Simulation summary

ZnGa₂GeN₄ (No. 121); G0W0+BSE; n at 589 nm including e–h interaction 2.377
ordered Mg₀.₅Zn₀.₅S (No. 156), uniaxial [1-100] strain of +3%, laterally clamped; HSE06+BSE; n at 589 nm including e–h interaction 2.412
rock-salt quicklime, (111) biaxial strain, ε∥ = -3%, ε⊥ = 0; HSE06+BSE; n at 589 nm including e–h interaction 2.061 [experiment: unstrained CaO (Fm-3m): refractive index = 1.838 (free lime in clinker)]
YSH (No. 187), (11-20) biaxial strain, ε∥ = +1.6%, ε⊥ = 0; HSE06+BSE; n at 589 nm including e–h interaction 2.996
Pb₂CdO₂I₂ (No. 12); G0W0+BSE; n at 589 nm including e–h interaction 2.797
BiSbO₃ (No. 33); HSE06+BSE; n at 589 nm including e–h interaction 2.479
Sr₂ScO₃Cl (No. 129), +1.5% [110] uniaxial strain; HSE06+BSE; n at 589 nm including e–h interaction 2.021
BaSrCaB₂O₆ (No. 8); HSE06+BSE; n at 589 nm including e–h interaction 1.883
wurtzite beryllium sulfide; HSE06+BSE; n at 589 nm including e–h interaction 2.451
gamma-tellurium dioxide; HSE06+BSE; n at 589 nm including e–h interaction 2.406 [experiment: TeO2 (phase not stated): refractive index = 2.26 (single crystal, at 630 nm, anomalous Bragg diffraction geometry)]
Mg₂ZnO₃ (No. 139), uniaxial [110] strain of +2.4%, laterally clamped; G0W0+BSE; n at 589 nm including e–h interaction 1.878
ordered MgSi₀.₅Ge₀.₅O₃ (No. 12); G0W0+BSE; n at 589 nm including e–h interaction 1.841
GeSiO4 (Cmmm); HSE06+BSE; n at 589 nm including e–h interaction 1.885
Bi2ScAlO6 (R3); HSE06+BSE; n at 589 nm including e–h interaction 2.596
Be₂PN₃ (No. 36); HSE06+BSE; n at 589 nm including e–h interaction 2.150
alpha-PbO2-type germania; HSE06+BSE; n at 589 nm including e–h interaction 2.005 [experiment: GeO2 (quartz, P3121): refractive index = 1.735]
BaSrHf2O6 (R3), +0.75% shear strain between [0001] and [11-20]; HSE06+BSE; n at 589 nm including e–h interaction 2.029
SrY₂O₄ (strontium yttrium oxide) (No. 227), using the SrIn₂O₄ cell parameters; HSE06+BSE; n at 589 nm including e–h interaction 1.948
SiGeN₂O (No. 1), under biaxial strain of -0.75% in the (001) plane; HSE06+BSE; n at 589 nm including e–h interaction 2.006
SrHfO3 (R-3c), on the lattice of SrTiO3; HSE06+BSE; n at 589 nm including e–h interaction 2.069
Al2SSe2 (Cc), +2% biaxial strain in the (010) plane; HSE06+BSE; n at 589 nm including e–h interaction 2.548
MgTe (R-3m); HSE06+BSE; n at 589 nm including e–h interaction 2.634
LaLuY₂O₆ (No. 6), uniaxial [100] strain of +1%, laterally clamped; HSE06+BSE; n at 589 nm including e–h interaction 2.146
ordered Mg₀.₅Cd₀.₂₅Zn₀.₂₅O (No. 166), P = 10 GPa; HSE06+BSE; n at 589 nm including e–h interaction 1.995
MgGeN₂ (magnesium germanium nitride) (No. 122), P = 9 GPa; HSE06+BSE; n at 589 nm including e–h interaction 2.269
Sr₃Sc₂O₅S (No. 123); HSE06+BSE; n at 589 nm including e–h interaction 2.263
BaSrCa2I8 (Immm); HSE06+BSE; n at 589 nm including e–h interaction 2.096
ordered Ga₀.₂₅Al₀.₇₅N (No. 156); HSE06+BSE; n at 589 nm including e–h interaction 2.255
ordered Al₀.₅Ga₀.₅N (No. 115), (4+4) SL; G0W0+BSE; n at 589 nm including e–h interaction 2.191
ordered Mg₀.₇₅Cd₀.₂₅O (No. 47); HSE06+BSE; n at 589 nm including e–h interaction 1.976
AlInO2 (I4mm), +2% uniaxial strain along [110], other dimensions held; HSE06+BSE; n at 589 nm including e–h interaction 2.499
tetragonal PTO, -0.75% [110] uniaxial strain; HSE06+BSE; n at 589 nm including e–h interaction 2.630 [experiment: unstrained PbTiO3 (P4mm): refractive index = 2.6977 (at 589 nm)]